In2GaAlSb4 (indium gallium aluminum antimonide) (space group Cm, #8) / PET-OMAD-S (machine-learned potential) / Debye temperature derived from elastic moduli 222.5 K
MgNbFeCo intermetallic (space group P4/mmm, #123), SL with (m, n) = (2, 2) / r2SCAN / Debye temperature derived from elastic moduli 516.2 K
WV2Re2Al (space group Imm2), 1 + 1 superlattice / MACE-MPA-0 (machine-learned potential) / Debye temperature derived from elastic moduli 331.6 K
Ta4ReWMnCr (space group Pmm2, #25), SL with (m, n) = (1, 1) / PET-OMat-S (machine-learned potential) / Debye temperature derived from elastic moduli 329.0 K
LaCuAuGaGe (space group Imm2, #44), SL with (m, n) = (1, 1) / PET-MAD-S 1.6 (machine-learned potential) / Debye temperature derived from elastic moduli 255.4 K
Y2Ag2SiGe (space group P-6m2), 1 + 1 superlattice / PET-MAD-S 1.6 (machine-learned potential) / Debye temperature derived from elastic moduli 319.6 K
Rb2Zn2AsP (space group P-6m2), 1 + 1 superlattice / PET-MAD-S 1.6+D3(BJ) (machine-learned potential) / Debye temperature derived from elastic moduli 283.8 K
CaCdP (calcium cadmium phosphide) (space group C2/m, #12) / PET-OMat-S (machine-learned potential) / Debye temperature derived from elastic moduli 284.2 K
ZnSiSbAs (space group I2_12_12_1, #24), SL with (m, n) = (1, 1) / PET-OMat-S (machine-learned potential) / Debye temperature derived from elastic moduli 303.4 K
CoIr2PdSi2Ge2 (space group Pm), 1 + 1 superlattice / SevenNet-l3i5 (machine-learned potential) / Debye temperature derived from elastic moduli 251.1 K
Zr3Ta3AlIr intermetallic (space group R3, #146), SL with (m, n) = (1, 1) / MACE-MPA-0 (machine-learned potential) / Debye temperature derived from elastic moduli 266.8 K
InGaP2 (space group P3m1), 2 + 2 superlattice / HSE06 / Debye temperature derived from elastic moduli 362.1 K